FePtNi2 (I4/mmm), neutral Ni-on-Fe antisite (site 2 of 2), 48-atom cell, from the pure elements | MACE-MPA-0 (machine-learned potential) | E_form 0.37 eV
ReMo2TaSe8 (Pmm2), neutral vacancy on the Se sublattice (VSe) (next to 1 Mo and 2 Ta), supercell size: 24 atoms | r2SCAN+rVV10 | avg. 1NN radial relaxation around the defect (+ outward, − inward) -0.125 Å | maximum change in position of a host atom 0.169 Å
NbTi2Ge2 (P4/mbm), neutral vacancy on the Ti sublattice (VTi), supercell size: 40 atoms | r²SCAN | N(E) within ~0.4 eV of EF 0.553 states/eV per atom
Fe4HfMg (F-43m) | TM | N(E) within ~0.4 eV of EF 0.842 states/eV per atom | degree of spin polarisation around EF -8.29 % | largest on-site spin moment 1.705 Bohr magnetons
Cs2Se3 (Cmc2_1) | GGA-PBEsol | computed E_gap 0.68 eV
Cs2TlRuF6 (Fm-3m), (110) surface, 13.0 Å film | HSE06 | EA 2.85 eV
Ni3PtSi4 (P2_1/m), (0 1 0) facet, 3.4 Å thick film | r²SCAN | N(E) within ~0.2 eV of EF 0.427 states/eV per atom
In3Cu2Au3Pd (P-62m) | HSE06 | N(E) within ~0.2 eV of EF 0.286 states/eV per atom
Mo4VSi10 (I4/mmm), substitutional As on the Si site (As_Si) (site 1 of 5), x_As = 10% | LDA | N(E) within ~0.4 eV of EF 0.185 states/eV per atom
TiSnSSe3 (Cm), sheet, 1 layer | HSE06+D3(BJ) | N(E) within ~0.2 eV of EF 0.107 states/eV per atom
MoTa4, (100) surface slab, slab thickness ca. 11 Å, Miller indices {210} in the underlying cubic lattice, Ni substitution at the outermost Ta positions | HISS | computed E_gap 0.00 eV
NiCoSi4 (Pmmn), neutral H in an interstitial position (H_i), supercell size: 24 atoms | AM05 | N(E) within ~0.4 eV of EF 0.157 states/eV per atom
IrSr2 (Fm-3m), (1 1 0) facet, 10.1 Å thick film | GGA-PBEsol | workfunction 2.92 eV
In7AlAs3Sb5 (P3m1), B substituting for Al, 1 in 4 | SOGGA | computed HOMO-LUMO gap 0.000 eV
HgAgRbSe2 (C2/m) | rMS-RPBEl | computed widest band gap in the vicinity of the Fermi level 0.291 eV | computed HOMO-LUMO gap 0.291 eV
Al4GaAu3La2 (P-4m2), neutral Al-on-La antisite defect (AlLa), 30-site supercell, all Δμ = 0 relative to the elemental phases | GGA-PBEsol | E_form 3.54 eV
Ni3In7 (Im-3m), neutral In vacancy (7-fold site), 40-atom cell, Ni-rich | HSE06 (remark: doubtful: it includes the strain energy of another functional's geometry) | E_form 0.95 eV
CuRh3Fe2 (P-3m1), (10-10) facet, 10.8 Å thick film | HSE06 | workfunction 4.31 eV
TiTa2C3 (Pmmm) | r²SCAN | N(E) within ~0.4 eV of EF 0.299 states/eV per atom
Zn5Mg2S6Se (R3m), substitutional Cu on the Zn site (CuZn) (site 5 of 5), substitution level 1/15 | GGA-PBEsol (remark: doubtful) | total spin moment ms of the cell 0.164 Bohr magnetons | largest on-site spin moment 0.056 Bohr magnetons
Hf2Co3Si4 (P21/c), (001) surface, 7.2 Å film | r²SCAN | workfunction 4.51 eV
Bi4Sc5Se (I4/mmm), (1 0 0) facet, 8.3 Å thick film | HISS | computed E_gap 0.00 eV
HfAg2BaSe4 (I222), (0 0 1) facet, 8.5 Å thick film | GGA-PBEsol | EA 4.00 eV
Li4SeO5 (C2/c), (0 0 1) facet, 15.5 Å thick film | LDA | computed E_gap 2.77 eV
Mo2SeTe3 (Pm), nanosheet, 3L | HSE06+D3(BJ) (remark: doubtful) | workfunction 4.48 eV
InB2P2As (P3m1) | HSE06 (remark: doubtful) | computed minimum direct band gap 0.784 eV
Zr3Hf3O2 (P1) | MACE-MPA-0 (machine-learned potential) | VRH shear modulus G 57.51 GPa | Hill-averaged Young's modulus 153.4 GPa | highest Gamma-point phonon wavenumber of the calculated cell 405.4 cm-1 | ΔH_mix relative to Zr3O (R-3c) and Hf3O (R-3c) 8.238 meV per atom | Hill-averaged Poisson ratio 0.334 | aggregate compressional wave velocity VP 4.840 km s⁻¹
Mg3SrBa2O6 (C2) | rigid-ion Morse (force field) | aggregate shear-wave velocity VS 2.394 km s⁻¹ | Debye temperature from elastic wave velocities 312.8 K
Mo3TiTe8 (Pmm2), substitutional I on the Te site (ITe) (site 3 of 4), substitution level 1/16 | LDA (remark: doubtful: it includes the strain energy of another functional's geometry) | substitution energy -0.92 eV
La3NOS2 (C2/m), Br substituting for S (6-fold site), 1 in 8 | r²SCAN (remark: doubtful: a label or description may not fit the structure that was computed) | average bond length at the dopant site (6 nearest neighbors) 3.266 Å
Ag6Ca5Sr (P2/m), neutral vacancy on the Ca sublattice (VCa) (site 2 of 3), supercell size: 24 atoms | r²SCAN | avg. 1NN radial relaxation around the defect (+ outward, − inward) 0.070 Å | maximum change in position of a host atom 1.087 Å
Mo3HfSe2Te6 (P3m1), substitutional Br on the Te site (BrTe) (site 6 of 6), substitution level 1/24 | r2SCAN+rVV10 | N(E) within ~0.4 eV of EF 0.208 states/eV per atom